Calculated properties

TaCoIrNi (Pmmm) / HSE06 / density of states within about 0.2 eV of the Fermi energy 0.225 states/eV per atom / spin polarization ratio near the Fermi energy 26.29 % / maximum site-projected spin moment 1.516 μ_B
CoNi3Sn2 (P-3m1), -1.2% biaxial strain in the (0001) plane / BEEF-vdW / density of states within about 0.2 eV of the Fermi energy 0.657 states/eV per atom
CTe2 (Cmce), at 6 GPa / LDA / density of states within about 0.2 eV of the Fermi energy 0.254 states/eV per atom
Hf4NbC4 (I4/m), -1% biaxial strain in the (001) plane / r2SCAN / density of states within about 0.2 eV of the Fermi energy 0.443 states/eV per atom / energy relative to the unstrained structure 3.894 meV/atom / mean in-plane stress σ_∥ (positive = tensile) -4.440 GPa
WPdNi₆ (P4/mmm) / r2SCAN / density of states within about 0.2 eV of the Fermi energy 0.768 states/eV per atom
Mg₃La₃NiPd₂ (P6̄2m), biaxial ε_∥ = +2%, (101̄0) plane / PBEsol / density of states within about 0.2 eV of the Fermi energy 0.767 states/eV per atom / energy relative to the unstrained structure 4.305 meV/atom / mean in-plane stress σ_∥ (positive = tensile) 1.521 GPa
Ba₂RuPbS₆ (P4/mmm), pressurized to 4 GPa / r2SCAN / density of states within about 0.2 eV of the Fermi energy 0.349 states/eV per atom / maximum site-projected spin moment 1.965 μ_B
Hf₂VWC₄ (C2/m), lattice parameters set to Hf₂NbWC₄ values / LAK / density of states within about 0.2 eV of the Fermi energy 0.369 states/eV per atom
Hf₃Zr₃GeSi₂ (P6̄2m) / r2SCAN+SOC (remark: doubtful) / density of states within about 0.2 eV of the Fermi energy 0.488 states/eV per atom
Nb₂VNi (Ama2) / HSE06 / density of states within about 0.2 eV of the Fermi energy 0.700 states/eV per atom
ScSe₃ (Cmcm), +2.4% uniaxial deformation along [010] / LDA / density of states within about 0.2 eV of the Fermi energy 0.190 states/eV per atom
Y₂TaNbPb₂ (P4̄m2) / SCAN / density of states within about 0.2 eV of the Fermi energy 0.920 states/eV per atom
BaCuSO6 (P312) / PBEsol / density of states within about 0.2 eV of the Fermi energy 0.521 states/eV per atom / spin polarization ratio near the Fermi energy 67.46 % / maximum site-projected spin moment 0.342 μ_B
Zr5Zn2Al (I4/mmm) / optB88-vdW / density of states within about 0.2 eV of the Fermi energy 0.894 states/eV per atom
Ca₆Cd₂N (Fm3̄m) / PBEsol (remark: doubtful) / density of states within about 0.2 eV of the Fermi energy 0.844 states/eV per atom
Zr₂B₃ (Cmcm), +1% uniaxial deformation along [001] / r2SCAN+SOC / density of states within about 0.2 eV of the Fermi energy 0.355 states/eV per atom
CoNi3 (P-6m2) / HSE06 (remark: doubtful: the average over energy may be far from the value at the Fermi level itself, and can even change the other way) / density of states within about 0.2 eV of the Fermi energy 0.464 states/eV per atom
Fe₄Co₄PtNi (Amm2), -4.5% uniaxial deformation along [001] / mBEEF / density of states within about 0.2 eV of the Fermi energy 0.667 states/eV per atom / spin polarization ratio near the Fermi energy -64.59 % / maximum site-projected spin moment 2.944 μ_B
La4CoAg2 (C2/m), at 8 GPa / PBEsol (remark: doubtful: the average over energy may be far from the value at the Fermi level itself, and can even change the other way) / density of states within about 0.2 eV of the Fermi energy 0.923 states/eV per atom
Zr₂Ru₃Ni (R3̄m) / BEEF-vdW / density of states within about 0.2 eV of the Fermi energy 1.182 states/eV per atom
CoPtNi₂Si₄ (I4mm), (001) plane strained biaxially by +2.4%, remaining dimensions unchanged / HISS / density of states within about 0.2 eV of the Fermi energy 0.179 states/eV per atom / energy relative to the unstrained structure 18.96 meV/atom / mean in-plane stress σ_∥ (positive = tensile) 10.36 GPa
Ir₃PtNi₂ (P3m1) / MS-PBEl / density of states within about 0.2 eV of the Fermi energy 0.920 states/eV per atom / spin polarization ratio near the Fermi energy -8.46 % / maximum site-projected spin moment 1.055 μ_B
CoNiAl₂ (Pmma) / vdW-DF-cx / density of states within about 0.2 eV of the Fermi energy 0.559 states/eV per atom
hexagonal VSi₂ / LDA / density of states within about 0.2 eV of the Fermi energy 0.584 states/eV per atom